DFT results

* free-standing (100) slab of cubic (Fm-3m) ZrO2 with 6 cation layers, no adsorbates, symmetry imposed: r²SCAN+rVV10 (remark: not checked against measurements; keeps its phase only while its symmetry is held) average metal–oxygen bond distance for surface O bonded to 2 cations 1.96 Å, Bader partial charge averaged over surface oxygen atoms bridging 2 cations -1.20 e, average metal–oxygen bond distance for surface O bonded to 4 cations 2.26 Å, Bader partial charge averaged over surface oxygen atoms bridging 4 cations -1.39 e